When AlVO4 (space group P-1) is calculated with r²SCAN, the ρ is 3.33 g cm⁻³, the decomposition energy (negative if stable) is -34 meV/atom and the cohesive energy per atom is 6.13 eV per atom. When GaV3O9 (space group C2/m) is calculated with r²SCAN+U, the ρ is 3.95 g cm⁻³ and the decomposition energy (negative if stable) is 40 meV/atom. When Ti2GaSb3 (space group P-4m2) is calculated with r²SCAN, the ρ is 7.24 g cm⁻³, the decomposition energy (negative if stable) is 40 meV/atom, the cohesive energy per atom is 3.72 eV per atom and the DOS(E$_{F}$) is 0.42 per eV per atom. When monoclinic La$_{4}$AgTe$_{3}$ (space group P2/c) is calculated with r²SCAN+rVV10, the ρ is 6.56 g cm⁻³, the decomposition energy (negative if stable) is 39 meV/atom, the cohesive energy per atom is 4.85 eV per atom and the DOS(E$_{F}$) is 0.82 per eV per atom. We ran r²SCAN on hexagonal Ta$_{2}$AuAl$_{3}$ (space group P6$_{3}$/mmc) and found that its ρ is 11.24 g cm⁻³, its decomposition energy (negative if stable) is -39 meV/atom, its cohesive energy per atom is 5.45 eV per atom and its DOS(E$_{F}$) is 0.21 per eV per atom. When orthorhombic Hf$_{2}$ZrN$_{4}$ (space group Pnma) is calculated with r²SCAN, the ρ is 9.78 g cm⁻³, the decomposition energy (negative if stable) is -4 meV/atom and the cohesive energy per atom is 7.23 eV per atom. When triclinic Bi(N$_{3}$)$_{3}$ (space group P-1) is calculated with r²SCAN+D4, the ρ is 4.06 g cm⁻³ and the decomposition energy (negative if stable) is 576 meV/atom. We ran r²SCAN on tetragonal MnGa$_{2}$Se$_{4}$ (space group I-42m) and found that its ρ is 4.85 g cm⁻³, its decomposition energy (negative if stable) is 13 meV/atom and its cohesive energy per atom is 3.49 eV per atom.